Calculated properties

low-density a-InGaZnO4 (ρ = 5.24 g/cm³), In atom (bonded to 5 O; 3.39 Å from the defect) at interstitial H (charge -1; as H on metal; nearest metals In at 1.8 Å, In at 2.9 Å, Zn at 3.3 Å, In at 3.4 Å and Zn at 3.5 Å)
functional: HSE06 on r2SCAN geometries
remark: such values missed their lab check, which had only other elements; a learned potential made the glass; usually not the lowest form at this charge
C_Q (e²qQ/h) of ¹¹⁵In: -178 MHz

hydroxylated α-cristobalite SiO2(101) (single silanols, 4.9 OH/nm²), N atom (in C4H12NSi; bonded to 2 C and Si; accepting an H bond from O) of the adsorbed product of the step O-H* + SiH2(NEt2)2 → O-SiH2(NEt2)* + HNEt2, areal coverage of 0.61 per square nanometer
functional: r2SCAN ΔSCF on r2SCAN+rVV10 geometries
remark: not checked against measurements; the product may have lower forms
core-level N 1s binding-energy shift (relative to N bonded to 2 C and Si in gaseous SiH2(NEt2)2): 0.90 eV
initial-state part of the N 1s shift (relative to N bonded to 2 C and Si in gaseous SiH2(NEt2)2): 1.48 eV
final-state (screening) part of the N 1s shift (relative to N bonded to 2 C and Si in gaseous SiH2(NEt2)2): -0.58 eV